Computed values

Crystal & Space group & Theory & Remark & Computed band gap [eV] & experimental value \\
\hline
Cu3TcCl8 & C2 & HSE06 hybrid DFT & - & 0.00 & - \\
Ba$_{3}$Sb$_{4}$Se$_{9}$ & P2$_{1}$/c, No. 14 & HSE06 hybrid DFT & - & 1.43 & - \\
Ra3Fe3TaSi2O14 & P321 & HSE06 hybrid DFT & - & 4.09 & - \\
MgNiF$_{6}$ & R$\bar{3}$, No. 148 & HSE06 hybrid DFT & - & 4.17 & - \\
SrCu$_{2}$SiS$_{4}$ & I222, No. 23 & HSE06 hybrid DFT & - & 1.90 & SrCu2SiS4 (trigonal): band gap 3.4 eV \\
Ta$_{3}$Te$_{2}$Se$_{4}$ & P$\bar{6}$m2, No. 187 & r2SCAN+rVV10 & - & 0.00 & - \\
Ba3NdRu2O9 & P63/m & HSE06 hybrid DFT & 4f levels left out & 1.47 & - \\
BaAlSiH & P3m1, No. 156 & HSE06 hybrid DFT & - & 1.20 & - \\